Li14N5 [R-3m, #166]
functional: r²SCAN
formation energy from the elements: -0.39 eV/atom

BiCsHg [P3121, #152]
functional: GGA-PBE
formation energy from the elements: -0.27 eV/atom